Simulation summary

r2SCAN+rVV10 run on B2 YbIn(111) covered by TiSi2(001) [Fddd] finished: work of separation per unit area = 1.76 J/m^2, shortest nearest-neighbour distance across the interface = 2.64 Å, work function difference (TiSi2 minus YbIn) = -0.47 eV
r2SCAN with HSE06 band edges run on Sm on CdS(000-1) (remark: this method failed a lab check: a barrier's change between two contacts on one III–V crystal; this method failed a lab check: a barrier's change between two nitrides or other such compounds on Si or Ge; 4f levels left out) finished: electron injection barrier = -0.29 eV, hole injection barrier = 2.46 eV
r2SCAN with HSE06 band edges run on VCoSi contact to 3C-SiC(110) (remark: this method failed its lab check) finished: electron injection barrier = 0.38 eV, hole injection barrier = 1.84 eV
r2SCAN+rVV10 with HSE06 band edges run on Pd(001) on SrF2(110) (fluorite structure) finished: electron injection barrier = 4.46 eV
r2SCAN+rVV10 run on ML PdSe2 on a NiSi2(110) electrode finished: rigid work of separation = 0.510 J/m^2, interfacial separation d_int = 2.733 Å, contact work function = 4.834 eV, E_vac(with sheet) − E_vac(without sheet) = -0.082 eV
r2SCAN run on ScNiSi on 6H-SiC(000-1) finished: interfacial energy σ = 1.79 J/m^2
r2SCAN run on film of crystalline NbTaC2 on a-ZrO2, with 4.5 interfacial O atoms per nm² (remark: a learned potential made the glass; this method failed its lab check) finished: Φm,eff = 3.780 eV
r2SCAN run on Cd3Si on amorphous HfO2 (remark: a learned potential made the glass) finished: Φm,vac (separated metal slab) = 4.135 eV, unrelaxed work of adhesion = 0.891 J/m^2